Computed values

Within r2SCAN meta-GGA, an In atom (with a share of the trapped electrons; neighbours O at 2.08, 2.09, 2.15 and 2.47 Å; nearest metal In at 2.82 Å; 4.18 Å from the defect) at interstitial H (charge -1; as a hydroxyl; nearest metals In at 2.5 Å, In at 2.6 Å, In at 2.8 Å, In at 2.9 Å and In at 3.3 Å) in amorphous In2O3 (remark: such values missed their lab check, which had only other elements; a learned potential made the glass; it may ionize in a larger cell; metals trap two of the electrons, and in HSE06 such forms are almost never as stable as charge +1; the sign means little, as η is near 1) is found to have an indium-115 quadrupolar coupling C_Q of 178 MHz and an EFG asymmetry parameter η of 0.76. An O atom (bonded to 3 In and 1 Zn; 3.48 Å from the defect) at interstitial H (charge +1; as a hydroxyl; nearest metals Zn at 2.4 Å, In at 2.5 Å, Zn at 2.7 Å, In at 2.7 Å and Ga at 3.0 Å) in amorphous phase of In-Ga-Zn-O with 2:1:3 cation stoichiometry was studied in HSE06 on r2SCAN geometries (remark: such values missed their lab check; a learned potential made the glass; includes a lasting rearrangement of the glass), where its ¹⁷O quadrupole coupling constant (C_Q) equals 3.61 MHz. Within ωB97M(2) with measured sublimation enthalpies and rev-vdW-DF2's formation energy of the solid, the reaction Ti(CH3)2Cp2(g) + 5 Al(CH3)3(g) + 17/2 H2(g) → Al3Ti(s) + 2 AlCp(g) + 17 CH4(g) (remark: the same calculation in ωB97M-V missed its lab check) is found to have an enthalpy change of the reaction at 298 K of -8.47 eV. S in place of Si at the coincidence-lattice heterointerface of C54 TiSi₂(001) and N-terminated TiN(111) (substituting on the most open Si site, one solute atom per 1.38 nm², matched at 7:19 surface cells, rotated by 4.2°, TiN strained by -3.1% and -3.6%, with a the shortest axis and c the longest) was studied in r2SCAN meta-GGA (remark: not checked against measurements; an idealized interface, with no sites tried inside the TiN; the solute relaxes over 1 Å off that site), where its solute segregation energy, referenced to a substitutional site in bulk TiSi₂ (negative values favour segregation) equals 0.06 eV. An O atom (bonded to 3 In and 1 Zn; 3.31 Å from the defect) at an O vacancy with one H 2.3 Å away (charge -1; as H on metal; the missing O was bonded to 3 In and 1 Ga; the metals nearest to the vacant site are Ga at 1.8 Å, In at 2.1 Å, In at 2.3 Å, In at 2.7 Å and Zn at 3.0 Å) in amorphous In-Ga-Zn oxide (In:Ga:Zn = 3:1:2) was studied in r2SCAN meta-GGA (remark: not checked against measurements; a learned potential made the glass; the structure isn't a minimum in HSE06; it may ionize in a larger cell; metals trap two of the electrons, and in HSE06 such forms are almost never as stable as charge +1; without the cell's charged background, about 0.2 eV higher per unit of positive charge; with the core hole its sign may differ), where its O 1s binding energy shift in the initial-state approximation, relative to the O mean in the pristine film equals -0.40 eV and its O 1s BE shift (initial state only, same atom, defective minus pristine) equals -0.11 eV. Within harmonic transition-state theory on optB88-vdW//rev-vdW-DF2, Ir(CH₂CHCH₂)₃(a) → Ir(CH₂CHCH₂)₂(CH₂CCH₂)(a) + H(a) on the Ir(211) surface with a preadsorbed hydrogen density of 5.5 atoms/nm² (1.82 nm² of surface per periodic cell) (remark: the same calculation in rev-vdW-DF2 missed its lab check on clean surfaces' barriers; any barrier to entering the layer is left out; may be too fast, as any rise to the separated fragments isn't counted) is found to have a log10 of the reactive sticking probability at 300 °C, assuming no blocking by the layer of 0.0. Within r2SCAN on HSE06 geometries, mercury on a lattice site in diamond (C) (charge +1, spin 3/2, about Td symmetry, nucleus: C with 4 C at 1.52 to 1.54 Å, 3.66 Å from the atom with the most spin, mean of 12 alike) (remark: in a test radical the isotropic part was over 25% off the all-electron value) is found to have an isotropic ¹³C hyperfine coupling constant of 2.60 MHz and a ¹³C anisotropic hyperfine parameter b (A∥ = a + 2b) of 0.61 MHz. interstitial H in amorphous In-Si oxide (In:Si = 14:1) (mean over sites) was studied in HISS + transition-state theory with r2SCAN prefactors (remark: a learned potential made the glass; not checked against measurements), where its common logarithm of the proton jump frequency in s⁻¹ from one O to another over the lowest barrier, charge state +1, at 100 °C equals 4.8, its common logarithm of the proton jump frequency in s⁻¹ from one O to another over the lowest barrier, charge state +1, at 250 °C equals 7.1 and its common logarithm of the proton jump frequency in s⁻¹ from one O to another over the lowest barrier, charge state +1, at 400 °C equals 8.4. The etch step (*C)3Si• + NF3(g) → (*C)3SiF + NF2(g) (the dangling bond taking F from NF3) on 4H-SiC(0001) surface with each topmost Si atom terminated by one H atom (computational cell spanning 0.98 nm² in the surface plane) was studied in r2SCAN+rVV10 (remark: on the hexagonally stacked one of this polytype's two terraces), where its HOMO level of the slab before the etch step (E_vac = 0) equals -5.37 eV, its lowest unoccupied level of the slab relative to the vacuum level before reaction equals -3.63 eV and its Δμ_⊥ per cell (initial surface → TS, outward positive) equals 0.00 e Å. Within r2SCAN+rVV10//rev-vdW-DF2, NH2NH adsorbed on Ru(10-15) precovered with 2.2 tmm per nm² (1.35 nm² cell, tmm: trimethylenemethane) (remark: the same calculation in rev-vdW-DF2 missed its lab check on clean surfaces; the layer rearranges into a lower form than its reference; the search may have missed a lower arrangement of the layer) is found to have a formation energy ΔE_f with respect to gaseous NH₃ and H₂ of 0.24 eV and a ΔΔE_ads vs. clean surface (positive = weaker binding) of 0.30 eV. zb-GaN:Ca,Ge with Ca on 25% and Ge on 25% of cation sites (stress-free, Ga₂₄Ca₁₂Ge₁₂N₄₈ SQS supercell, one configuration) was studied in DFT-LDA (remark: not checked against measurements), where its E − E_wz equals 66.3 meV per formula unit. Within LAK on r2SCAN geometries, an O atom (bonded to 2 In and 1 Ga; to 2 In, 1 Ga and 1 Zn without the defect; 3.62 Å from the defect) at an O vacancy holding one H (charge +1; as H on metal; the missing O was bonded to 1 In, 1 Ga and 1 Zn; nearest metals Ga at 1.7 Å, In at 2.0 Å, Zn at 3.2 Å, Ga at 3.2 Å and In at 3.7 Å) in amorphous phase of In-Ga-Zn-O with 3:2:1 cation stoichiometry (remark: such values missed their lab check; a learned potential made the glass; includes a lasting rearrangement of the glass) is found to have a ¹⁷O quadrupole coupling constant (C_Q) of 5.05 MHz.